First-principles data

MgInBi in F-43m, No. 216, (110) surface, t_film = 9.9 Å; PET-OMAD-S (machine-learned potential); surface energy γ 0.4 J/m2
HfAuIn in P-6m2, No. 187, (11-20) surface, t_film = 11.7 Å; BEEF-vdW (remark: doubtful: it includes the strain energy of another functional's geometry); surface energy γ 1.1 J/m2
Ta2W4Mo in Cm, (010) surface, 9.0 Å film; DFT-PBEsol; surface energy γ 3.3 J/m2
TaCo3 in I4/mmm, (100) surface, 7.2 Å film; EAM (force field); surface energy γ 2.2 J/m2
MnFePtNi3 in P4mm, (110) surface, 7.4 Å film; DFT-PBEsol; surface energy γ 2.3 J/m2
Ta in Im-3m, (311) surface, 3.5 Å film; vdW-DF2 (remark: doubtful: it includes the strain energy of another functional's geometry); surface energy γ 2.2 J/m2 [expt.: Ta (bcc, Im-3m): mean surface energy = 2.9 J/m² (value for 0 K)]
B2 ScAu, (110) surface, t_film = 14.2 Å; r2SCAN+SOC (remark: doubtful: it includes the strain energy of another functional's geometry); surface energy γ 1.2 J/m2
DyAsO4 in I41/amd, (110) surface, 5.0 Å film; DFT-PBEsol; surface energy γ 0.8 J/m2